[PBEsol ΔSCF on r²SCAN+rVV10 geometries] bare InP(110), surface In atom (bonded to 3 P, and to Cl of the adsorbate; 0.2 Å below the adsorbate-free surface's top heavy atom) beside reacted SiH2Cl2 (split into ClH2Si (on P) and Cl (on In)), coverage 0.68 per nm² (remark: its lab check passed, but had no case like this; its calibration, in a metal, may not carry over; other products may be lower): In 3d5/2 core ionization energy (relative to the vacuum level of the surface with no adsorbate, calibrated using one experimental peak) = 449.20 eV